{"compound": "Cu₂HgS₂Se₂Sn", "space_group": "C2, #5", "method": "r2SCAN", "cell length a [angstrom]": 12.55, "cell parameter along the b axis [angstrom]": 5.716, "c lattice constant [angstrom]": 5.731}
{"compound": "NbS₃SeW", "space_group": "Pm, #6", "system": "2D sheet, layer number N = 1", "method": "HISS", "calculated energy band gap [eV]": 0.00}
{"compound": "AuInPd₄", "space_group": "C2/m, #12", "system": "(100) slab, 16.8-Å-thick slab", "method": "vdW-DF-C09", "remark": "doubtful: it includes the strain energy of another functional's geometry", "surface formation energy [J m⁻²]": 2.00}
{"compound": "GaInTe₃", "space_group": "P2₁/c, #14", "system": "(001) slab, 22.1-Å-thick slab", "method": "rMS-RPBEl", "ionisation energy [eV]": 5.09}
{"compound": "HfMoN2", "space_group": "P-6m2", "system": "neutral N vacancy (next to 3 Hf and 3 Mo), 32-atom cell, from the pure elements", "method": "PBEsol", "formation energy E_f [eV]": 1.39}
{"compound": "Sn4GeSSe9", "space_group": "P1", "system": "neutral Se interstitial, 30-atom cell, from the pure elements", "method": "HSE06+D3(BJ)", "remark": "doubtful: it includes the strain energy of another functional's geometry", "formation energy E_f [eV]": 1.39}
{"compound": "HfAs", "space_group": "R3m", "method": "optB86b-vdW", "N(E) within ~0.4 eV of E_F [states/eV per atom]": 0.296}
{"compound": "Ca₃HfPd₄", "space_group": "P4/mmm, #123", "system": "Ti dopant on a Hf site (TiHf), 1 out of 4", "method": "r2SCAN", "cell length a [angstrom]": 3.387, "c lattice constant [angstrom]": 14.35, "⟨d⟩ from the doped site to its 8 NNs [angstrom]": 2.746, "change in cell volume per atom [%]": -1.001}
{"compound": "Ta2Rh2In", "space_group": "I4/mmm", "system": "(101) surface, 9.3 Å film", "method": "r2SCAN", "N(E) within ~0.2 eV of E_F [states/eV per atom]": 0.803}
{"compound": "CdHgSSe", "space_group": "Pmn2₁, #31", "method": "HSE06", "cell length a [angstrom]": 4.269, "cell parameter along the b axis [angstrom]": 7.383, "c lattice constant [angstrom]": 6.962}
{"compound": "Al₄C₄Nb₇Ti", "space_group": "P3m1, #156", "system": "Mo dopant on a Nb site (MoNb) (site 3 of 7), 14.3% Mo doping", "method": "WC+SOC", "N(E) within ~0.4 eV of E_F [states/eV per atom]": 0.402}
{"compound": "Al₂Au₄Sr₃", "space_group": "C2/m, #12", "system": "Ag dopant on an Au site (AgAu) (3-fold site), 1 out of 12", "method": "r2SCAN+D3(BJ)+SOC", "remark": "doubtful: it includes the strain energy of another functional's geometry", "energy of substitution [eV]": 1.15}
{"compound": "B19 MoRh", "method": "HSE03", "calculated energy band gap [eV]": 0.00, "experiment": "MoRh (phase not stated): band gap = 0 eV (a metal, no gap)"}
{"compound": "Al₃AsInP₂Sb", "space_group": "Cm, #8", "method": "PBEsol", "mean atomic volume [A^3/atom]": 24.2}
{"compound": "Nb₁₄SnV", "space_group": "P4/mmm, #123", "method": "r2SCAN", "N(E) within ~0.4 eV of E_F [states/eV per atom]": 1.107}
{"compound": "GeScSe₃", "space_group": "Cmc2₁, #36", "method": "r2SCAN+rVV10", "cell length a [angstrom]": 3.778, "cell parameter along the b axis [angstrom]": 18.91, "c lattice constant [angstrom]": 6.700, "theoretical density [g/cm³]": 4.918, "mean NN distance [angstrom]": 2.564, "average interlayer spacing [angstrom]": 9.458}
{"compound": "Ge₃RhY₃", "space_group": "P1̄, #2", "system": "In dopant on a Ge site (InGe) (next to 1 Ge, 3 Rh and 5 Y), 1 out of 12", "method": "r2SCAN", "energy of substitution [eV]": 0.95}
{"compound": "La₆PSb₅", "space_group": "C2/m, #12", "system": "(010) slab, 6.8-Å-thick slab", "method": "r2SCAN", "WF [eV]": 3.71}
{"compound": "CZr₃", "space_group": "R3̄m, #166", "system": "(112̄0) slab, 4.9-Å-thick slab", "method": "r2SCAN", "mean NN distance [angstrom]": 2.386, "film thickness t from the outermost nuclear positions [angstrom]": 3.145, "shortest nearest-neighbor distance [angstrom]": 2.137}
{"compound": "orthorhombic perovskite InLaO₃", "system": "Ga dopant on an In site (GaIn), 25% Ga doping", "method": "r2SCAN", "calculated maximum gap around the Fermi energy [eV]": 3.614, "calculated E_gap (HOMO-LUMO) [eV]": 3.614}
{"compound": "ordered PbSe₀.₈Te₀.₂", "space_group": "I4/mmm, #139", "system": "(100) slab, 8.7-Å-thick slab", "method": "HISS", "calculated E_g^dir [eV]": 1.613}
{"compound": "Au2Al", "space_group": "Pnma", "system": "(001) surface, 13.3 Å film", "method": "r2SCAN+SOC", "remark": "doubtful: it includes the strain energy of another functional's geometry", "surface formation energy [J m⁻²]": 1.22}
{"compound": "yuanjiangite (AuSn)", "system": "As dopant on an Au site (AsAu), 1 out of 16", "method": "r2SCAN", "cell length a [angstrom]": 4.367, "c lattice constant [angstrom]": 5.611, "⟨d⟩ from the doped site to its 8 NNs [angstrom]": 2.899, "change in cell volume per atom [%]": 0.707}
{"compound": "Co₇Ge₆Ti₄", "space_group": "Im3̄m, #229", "system": "Al dopant on a Ge site (AlGe), 1 out of 12", "method": "r2SCAN", "N(E) within ~0.4 eV of E_F [states/eV per atom]": 0.669}